Calculated properties

compound; system; method; remark; result
amorphous In-Zn-O with In:Zn = 2:1; In atom (bonded to 6 O at 2.14 to 2.26 Å), defect-free, melt-quenched sample 6; r²SCAN with semicore states; "such values missed their lab check, which had only other elements; a learned potential made the glass; the sign means little, as η is near 1"; C_Q (e²qQ/h) of ¹¹⁵In 186 MHz
amorphous In-Zn oxide (In:Zn = 5:1); "In atom (bonded to 5 O; 3.56 Å from the defect) at an O vacancy holding one H (charge +1; as H on metal; the missing O was bonded to 3 In; nearest metals In at 1.9 Å, In at 2.0 Å, In at 2.1 Å, In at 3.6 Å and In at 3.7 Å)"; HSE06 on r²SCAN geometries; "such values missed their lab check, which had only other elements; a learned potential made the glass"; C_Q (e²qQ/h) of ¹¹⁵In -441 MHz
amorphous In2O3; "In atom (neighbours O at 2.10, 2.10, 2.31, 2.32 and 2.48 Å; H at 1.85 Å; nearest metal In at 3.25 Å; 1.85 Å from the defect) at an O vacancy holding one H (charge +1; as H on metal; the missing O was bonded to 4 In; nearest metals In at 2.3 Å, In at 2.4 Å, In at 2.5 Å, In at 2.5 Å and In at 3.0 Å)"; HSE06 on r²SCAN geometries; "such values missed their lab check, which had only other elements; a learned potential made the glass; the sign means little, as η is near 1"; "C_Q (e²qQ/h) of ¹¹⁵In 274 MHz; quadrupole asymmetry parameter η 0.93"
amorphous In-Ga-O with In:Ga = 2:1; "In atom (neighbours O at 2.11, 2.20, 2.38, 2.39, 2.48 and 2.60 Å; H at 1.75 Å; nearest metal In at 3.06 Å; 1.75 Å from the defect) at interstitial H (charge -1; as H on metal; nearest metals In at 1.7 Å, Ga at 2.6 Å, In at 2.8 Å, In at 3.0 Å and In at 3.4 Å)"; HSE06 on r²SCAN geometries; "such values missed their lab check, which had only other elements; a learned potential made the glass; usually not the lowest form at this charge; includes a lasting rearrangement of the glass"; "C_Q (e²qQ/h) of ¹¹⁵In -364 MHz; quadrupole asymmetry parameter η 0.85"
a-In–Ga–Zn–O with cation ratio In:Ga:Zn = 3:1:1; In atom (bonded to 6 O at 2.09 to 2.40 Å), defect-free, melt-quenched sample 6; r²SCAN with semicore states; "such values missed their lab check, which had only other elements; a learned potential made the glass"; C_Q (e²qQ/h) of ¹¹⁵In -182 MHz
a-In–Ga–Zn–O with cation ratio In:Ga:Zn = 3:2:1; "In atom (bonded to 6 O; 3.73 Å from the defect) at an O vacancy holding one H (charge +1; as H on metal; the missing O was bonded to 1 In, 1 Ga and 1 Zn; nearest metals Ga at 1.8 Å, Zn at 1.9 Å, In at 2.3 Å, Ga at 3.2 Å and Ga at 3.5 Å)"; LAK on r²SCAN geometries; "such values missed their lab check, which had only other elements; a learned potential made the glass"; C_Q (e²qQ/h) of ¹¹⁵In 269 MHz
amorphous In-Ga-O with In:Ga = 3:1; "In atom (bonded to 6 O; 2.00 Å from the defect) at an O vacancy (charge +2; the missing O was bonded to 3 In and 1 Ga; nearest metals In at 2.0 Å, In at 2.0 Å, Ga at 2.2 Å, In at 2.6 Å and Ga at 3.7 Å)"; HSE06 on r²SCAN geometries; "such values missed their lab check, which had only other elements; a learned potential made the glass"; C_Q (e²qQ/h) of ¹¹⁵In -193 MHz
amorphous In-Zn oxide (In:Zn = 1:2); "In atom (with a share of the trapped electrons; neighbours O at 2.08, 2.08, 2.32 and 2.36 Å; nearest metal In at 2.91 Å; 3.43 Å from the defect) at interstitial H (charge -1; as a hydroxyl; nearest metals Zn at 2.5 Å, Zn at 2.6 Å, Zn at 2.7 Å, Zn at 2.8 Å and Zn at 2.9 Å)"; HSE06 on r²SCAN geometries; "such values missed their lab check, which had only other elements; a learned potential made the glass; it may ionize in a larger cell; metals trap two of the electrons, and in HSE06 such forms are almost never as stable as charge +1; includes a lasting rearrangement of the glass"; "C_Q (e²qQ/h) of ¹¹⁵In -342 MHz; quadrupole asymmetry parameter η 0.76"
amorphous In-Zn oxide (In:Zn = 1:1); "In atom (bonded to 5 O; 3.98 Å from the defect) at interstitial H (charge -1; as H on metal; nearest metals Zn at 1.7 Å, Zn at 1.8 Å, Zn at 2.8 Å, Zn at 3.1 Å and In at 3.5 Å)"; r2SCAN; "such values missed their lab check, which had only other elements; a learned potential made the glass; usually not the lowest form at this charge"; "C_Q (e²qQ/h) of ¹¹⁵In 308 MHz; quadrupole asymmetry parameter η 0.53"
a-In–Ga–Zn–O with cation ratio In:Ga:Zn = 4:1:1; In atom (bonded to 6 O at 2.08 to 2.54 Å), defect-free, melt-quenched sample 7; LAK on r²SCAN geometries; "such values missed their lab check, which had only other elements; a learned potential made the glass"; C_Q (e²qQ/h) of ¹¹⁵In 202 MHz
amorphous In-Ga-O with In:Ga = 1:2; In atom (bonded to 7 O at 2.16 to 2.32 Å), defect-free, melt-quenched sample 6; r²SCAN with semicore states; "such values missed their lab check, which had only other elements; a learned potential made the glass"; C_Q (e²qQ/h) of ¹¹⁵In -67 MHz
a-In–Ga–Zn–O with cation ratio In:Ga:Zn = 2:1:2; "In atom (bonded to 5 O; 3.20 Å from the defect) at interstitial H (charge -1; as H on metal; nearest metals In at 1.8 Å, In at 2.0 Å, Zn at 2.4 Å, Zn at 2.7 Å and In at 3.2 Å)"; r2SCAN; "such values missed their lab check, which had only other elements; a learned potential made the glass; usually not the lowest form at this charge"; "C_Q (e²qQ/h) of ¹¹⁵In -115 MHz; quadrupole asymmetry parameter η 0.14"